DFT results

Formula; Case; Method; Remark; Result
tetragonal (P42/nmc) ZrO2 with Mg on 3.12% of the cation sites and compensating vacancies on 1.56% of the O sites; clamped to the polar phase's (111) plane at -2% biaxial strain, in its own lowest orientation, one quasi-random Zr31MgO63 cell; LDA; the same calculation in r2SCAN+rVV10 missed its lab check; film energy relative to the polar orthorhombic phase (Pca2_1) film -21.3 meV per formula unit
cleavage of bromine from surface-bound SiBr₂I₂, with SiBrI₂ and Br both staying adsorbed, on tetragonal WSi₂(112) terminated by silicon; -; optB88-vdW//rev-vdW-DF2; "not checked against measurements; an adsorbate has partly split; a pose with a barely broken bond is lower"; ΔE_rxn (species adsorbed separately) -1.05 eV
a-Ta₂O₅; reaction Ta-O + H2 → Ta-H + H-O of one molecule with one Ta-O bond, representative scissile bond of 2.05 Å, attacked Ta center 6-fold coordinated by O, departing O 3-fold by Ta, angled 108° and 124° from that bond; PBE0-D3(BJ) on r²SCAN+rVV10 geometries; "a learned potential made the glass; reducing the cations instead may be far more favourable; the attacked bond doesn't fully break"; theoretical Γ-point band gap of the product supercell 4.84 eV
β-Si3N4(0001) with 6.0 NH2 and 6.0 NH per nm²; "Hf atom (in C4H15HfN4; bonded to 3 N, and to 2 N of the surface) of the adsorbed product of the step N-Hf(NMe2)3* + N2H4 → N-Hf(NMe2)2(NHNH2)* + HNMe2 (earlier: Hf(NMe2)4 binds at N-H and loses NMe2 as HNMe2), coverage 0.67 per nm²"; HSE06 ΔSCF on r²SCAN+rVV10 geometries; "its lab check passed, but had no case like this; its calibration, in a metal, may not carry over; the product may have lower forms; less sure for a transition metal in a compound"; BE(Hf 4f7/2) relative to E_vac of the surface prior to adsorption (single-line experimental calibration) 19.04 eV
pristine surface of amorphous InGaZnO₄; Hf atom (bonded to 4 Cl, and to 2 O of the surface) of intact adsorbed HfCl4, surface concentration Γ = 0.86 nm⁻²; PBEsol ΔSCF on r²SCAN+rVV10 geometries; "its lab check passed, but had no case like this; one small patch, and a learned potential made the glass; its calibration, in a metal, may not carry over; less sure for a transition metal in a compound"; BE(Hf 4f7/2) relative to E_vac of the surface prior to adsorption (single-line experimental calibration) 22.66 eV
gaseous SeS2; name: selenium disulfide; ωB97M-V//ωB97X-D3(BJ); "not checked against measurements; spin-contaminated"; "adiabatic ionisation potential (AIP) for forming the rearranged cation 8.46 eV; EA_v 2.58 eV; anion vertical electron detachment energy (VEDE) 2.75 eV"
(101)[010] symmetric tilt boundary of C11b-MoSi₂; -; r2SCAN; "not checked against measurements; the cut leaves faces that lie above the crystal's plain ones"; separation energy 4.85 J/m^2
rutile cell of 8 TiO₂ formula units with 1 Ti replaced with Gd and 1 H inserted interstitially; lowest-energy config. found, stress σ = 0, s.g. P1; DD-PBE0 on r²SCAN+rVV10 geometries; "not checked against measurements; 4f levels left out"; theoretical band-gap energy 3.69 eV
SnCl₄ on a Si(100)-(2×1) slab whose dimers each hold one OH and one H, with all OH on the same side of the row; not dissociated, surface concentration 0.85E14 cm-2; r²SCAN+rVV10; at best metastable, as a reacted form is lower in r2SCAN+rVV10; "shortest Sn-O bond length between adsorbate and surface 2.26 Å; closest H···Cl hydrogen-bonding contact, surface O-H as donor 2.45 Å; largest Sn-Cl bond length change upon adsorption 0.058 Å"
alpha-cristobalite SiO₂ (101) surface, single silanol coverage 4.9 /nm²; reaction O-H* + SiMe2(NMe2)2 → O-SiMe2(NMe2)* + HNMe2 (first ligand exchange), lateral cell area of 1.63 nm²; ωB97M-V//r²SCAN+rVV10 with a CCSD(T) cluster correction; "r2SCAN+rVV10 missed its lab check on barriers; a higher saddle may lie on the way; the by-product is still bonded"; reverse activation energy from the adsorbed products 0.01 eV
the gas-phase oxidative addition Rh(acac)(cod) + SiH2Cl2 → RhH(SiHCl2)(acac)(cod); acac: acetylacetonate, cod: 1,5-cyclooctadiene; ωB97M-V//ωB97X-D3(BJ); this method missed its lab check on transition metals' reaction enthalpies; "ΔH of reaction at 298 K -29.2 kJ mol⁻¹; ΔGr at 1 bar and 100 °C 36.4 kJ mol⁻¹; ΔGr at 1 bar and 200 °C 54.8 kJ mol⁻¹; ΔGr at 1 bar and 300 °C 73.1 kJ mol⁻¹; ΔGr at 1 bar and 400 °C 91.3 kJ mol⁻¹"
monoclinic HfO₂; H–O complex (Hᵢ–Oᵢ), charge -1, C1 symmetry, atom: the defect's O, with 1 H, 3 Hf and 6 O as neighbours; r2SCAN; -; "on-site IFC along the stiffest principal axis (rest of the lattice fixed) 55.7 eV/Å²; second-largest eigenvalue of the single-atom Hessian (all other atoms frozen) 20.6 eV/Å²; smallest eigenvalue of the on-site force-constant matrix with all other atoms held fixed 11.4 eV/Å²"